Simulation summary

r2SCAN meta-GGA predicts that Ag2OF in P-6m2 has a density of 7.29 g/cm³, an energy above competing phases of 116 meV/atom, a cohesive energy of 2.91 eV/atom and a states at Fermi level of 0.52 per eV per atom. r2SCAN meta-GGA predicts that the (100) surface of Ca10Cr6BO26 in P-1 (remark: perhaps lowered by a distortion) has a surface energy of 0.8 J/m². r2SCAN+U+rVV10 gives Ga2TiO4Se in P1 a computed band gap of 0.7 eV. HSE06 hybrid DFT predicts that TlCuF6 in Fm-3m has a computed least direct gap of 2.74 eV. r2SCAN meta-GGA predicts that Cs35Au36 in Pmm2, #25 has a centre of the filled Au d states of -3.14 eV. r2SCAN meta-GGA gives Zr6AlGe in P-1, #2 (spin polarization neglected) a volume of 21 Å³ per atom. HSE06 hybrid DFT gives AgHf2O3(BO3) in P-1, #2 a volume of 12 Å³ per atom. r2SCAN+rVV10 predicts that YScHfSe5 in P21/c, #14 has a computed band gap of 1.1 eV. r2SCAN+rVV10 predicts that V3Te2Se in Pmmn, #59 has a net magnetic moment of 0.0 μB per atom. r2SCAN meta-GGA gives the (130) facet of CaSc3O5 in Cmcm, #63 a surface energy of 1.1 J/m². r2SCAN+rVV10 predicts that Bi2Zn2Mn3In4Te8 in C2, #5 has a largest atomic moment of 4.37 μB, a magnetisation of 0.00 T and a lead of parallel spins over the best other order of -33 meV per magnetic atom. G0W0's levels and their symmetry (from r2SCAN, with HSE06's spin-orbit coupling) gives Mg3SnO in Pm-3m, #221 (start: r²SCAN) a margin of the class by G0W0 of 0.62 eV and an inversion energy by G0W0 (negative if inverted) of -0.62 eV.